Calculations on PbNi2F6 (space group Fm-3m) with r²SCAN+U yield a D<sub>calc</sub> of 5.91 g/cm³ and a decomposition energy (negative if stable) of 66 meV/atom. In the lab, MnF2 (tetragonal, P42/mnm) shows a density of 3980 kg/m³ (298 K). Calculations on MnF<sub>2</sub> (space group P-31m) with r²SCAN+U yield a D<sub>calc</sub> of 3.99 g/cm³ and a decomposition energy (negative if stable) of 31 meV/atom. With r2SCAN, we obtain for WBa<sub>3</sub>O<sub>6</sub> (space group R-3c) a D<sub>calc</sub> of 6.39 g/cm³, a decomposition energy (negative if stable) of 44 meV/atom and an E<sub>coh</sub> per atom of 6.01 eV per atom. Calculations on AlAsO<sub>3</sub> (space group R-3) with r²SCAN+rVV10 yield a D<sub>calc</sub> of 4.04 g/cm³, a decomposition energy (negative if stable) of -3 meV/atom and an E<sub>coh</sub> per atom of 5.41 eV per atom.